Calculated properties

## HfPt2 [I4/mmm]
PBEsol results
formation energy per atom: -1.01 eV/atom

## Cs2SiP2 [Ibam]
MACE-MPA-0 (machine-learned potential) results
formation energy per atom: -0.50 eV/atom

## Y3Ir2Cu [P4/mmm]
LDA results
formation energy per atom: -0.63 eV/atom

## RhAl3 [Pm-3m]
PBEsol results
formation energy per atom: -0.49 eV/atom

## Pb2MgCrO6 [I4/m]
OFR2 results
remark: doubtful: it includes the strain energy of another functional's geometry
formation energy per atom: -1.68 eV/atom

## Sc4Bi2AsTe [Cmmm]
LDA results
formation energy per atom: -1.11 eV/atom

## ordered Na2Se0.25S0.75 [Pm-3m]
TPSS results
formation energy per atom: -1.13 eV/atom

## W2CrSi2C5 [P3m1]
r²SCAN results
formation energy per atom: 0.25 eV/atom

## gamma-gallium(II) selenide [R3m]
rev-vdW-DF2 results
formation energy per atom: -0.56 eV/atom
observed: GaSe (phase not stated): formation enthalpy -161.2 kJ/mol, or -0.8354 eV/atom

## LaScP2 [R-3m]
LDA results
remark: doubtful: it includes the strain energy of another functional's geometry
formation energy per atom: -1.49 eV/atom

## BaAg2HfSe3S [P1]
PBEsol results
formation energy per atom: -1.02 eV/atom

## Hf2TaW2N5 [P3m1]
r²SCAN+SOC results
remark: doubtful: it includes the strain energy of another functional's geometry
formation energy per atom: -0.99 eV/atom

## Ru2ZnP [P4/mmm]
vdW-DF2 results
formation energy per atom: -0.04 eV/atom

## VFe3 [I4/mmm]
r²SCAN results
remark: doubtful
formation energy per atom: -0.02 eV/atom

## PbMg3Se2Te2 [Amm2]
rSCAN results
remark: doubtful: it includes the strain energy of another functional's geometry
formation energy per atom: -1.02 eV/atom

## Rh5Zn [Cmmm]
SCAN+rVV10 results
remark: doubtful: it includes the strain energy of another functional's geometry
formation energy per atom: -0.07 eV/atom

## ZrPdSi [P-6m2]
HSE06 results
formation energy per atom: -1.01 eV/atom

## Ta2NbVS8 [Pmm2]
rVV10 results
formation energy per atom: -1.11 eV/atom

## ZrNbN2 [Pmmn]
r²SCAN+D3(BJ) results
formation energy per atom: -1.60 eV/atom

## gallium monosulfide [P63/mmc]
r²SCAN+D3(BJ) results
formation energy per atom: -0.45 eV/atom
observed: GaS (hexagonal, P63/mmc): formation enthalpy -209.2 kJ/mol, or -1.084 eV/atom (298 K)

## Mo4GaGe [P4/mmm]
LDA results
remark: doubtful: it includes the strain energy of another functional's geometry
formation energy per atom: -0.08 eV/atom

## YPd2CuGa2 [P-3m1]
r²SCAN results
formation energy per atom: -0.67 eV/atom

## Cs2N3I [P4/mbm]
PET-MAD-S 1.6 (machine-learned potential) results
formation energy per atom: -0.82 eV/atom

## MgTiGa2 [P4/mmm]
PET-OMAD-S (machine-learned potential) results
formation energy per atom: -0.35 eV/atom

## In2Al4P3As3 [P3m1]
HSE06 results
formation energy per atom: -0.54 eV/atom

## Ga3Al2N2P3 [I-4m2]
LDA results
remark: doubtful: it includes the strain energy of another functional's geometry
formation energy per atom: -0.55 eV/atom

## Cs2PbZn2Se3S [Cm]
r²SCAN results
formation energy per atom: -1.04 eV/atom

## Al8Cu3Ir [P422]
OFR2 results
formation energy per atom: -0.28 eV/atom

## Pb4SnSTe4 [R-3m]
vdW-DF results
remark: doubtful: it includes the strain energy of another functional's geometry
formation energy per atom: -0.42 eV/atom

## ordered PtI0.5Br1.5 [P1]
PET-OMat-S (machine-learned potential) results
formation energy per atom: -0.35 eV/atom

## BSF [P21/m]
r²SCAN+rVV10 results
remark: doubtful: it includes the strain energy of another functional's geometry
formation energy per atom: -1.56 eV/atom

## Mg6SnO8 [Fm-3m]
rSCAN results
remark: doubtful: it includes the strain energy of another functional's geometry
formation energy per atom: -2.76 eV/atom